First-principles data

With r2SCAN, we obtain for SrCF in C2/m an electron effective mass m* of 0.87 mₑ.